## Ge2ZrSiN4 (I-4)
r2SCAN results
remark: doubtful
formation enthalpy: -0.25 eV/atom

## In2SeS, sheet, +3% biaxial strain in its plane
RPBE results
remark: doubtful
electron affinity χ: 4.57 eV

## Ni3Al2 (P4/mmm), +2.25% biaxial strain in the (001) plane, other dimensions held
PBEsol results
mean nearest-neighbor separation: 2.486 Å
smallest first-neighbour distance of aluminum: 2.458 Å
d_max from Al to its first coordination shell: 2.943 Å

## Sr2ZrHfO6 (P4/mmm)
MACE-MPA-0 (machine-learned potential) results
atomic volume: 14.5 A^3/atom

## Hf2SSe3 (Cm)
rev-vdW-DF2 results
hole eff. mass (directional harmonic avg.): 0.260 m_e

## As2Sb2SeS3Te2, 2D sheet
PBEsol results
mean nearest-neighbor separation: 2.551 Å
thickness t measured between outermost atomic centres: 7.232 Å
unit-cell parameter a: 7.838 Å
b-axis lattice constant: 13.54 Å
As-site bond distance averaged over the first neighbor shell: 2.718 Å

## Zn4Te3S (Cm)
r2SCAN results
formation enthalpy: -0.61 eV/atom

## Ga2AlN3 (P63mc), +1.12% shear strain between [0001] and [11-20]
PBEsol results
total (electronic + ionic) dielectric constant: 9.7